{"compound": "OH-terminated amorphous SiO₂ (4.1 OH nm⁻²)", "system": "band of the rock of CH3 bonded to Si (the higher in wavenumber of 2 such; 2 modes per cell) at the reacting site after the step O-H* + SiMe3(OEt) → O-SiMe2(OEt)* + CH4, in-plane cell area of 1.5 nm²", "method": "PBEsol", "remark": "such values missed their lab check in r2SCAN+rVV10; one small patch, and a learned potential made the glass; the product may have lower forms", "intensity-weighted harmonic frequency ΣI_iω_i/ΣI_i [cm⁻¹]": 822}